B4NP2Sb [P3m1] | MS-PBEl | volume 11.9 Å³/atom